At the r2SCAN level, cubic NbC (at T = 300 K) shows a third-order force as a percentage of the second-order force for classical thermal displacements of 12, a percentage contribution of four-phonon processes to the scattering of heat-carrying phonons of 56 and a percent of lattice heat conduction due to interband phonon tunneling of 0.00.
According to r2SCAN, Y2WO6 (P212121) (at 300 K) has a third-order force as a percentage of the second-order force for classical thermal displacements of 14, a percentage contribution of four-phonon processes to the scattering of heat-carrying phonons of 4 and a percent of lattice heat conduction due to interband phonon tunneling of 13.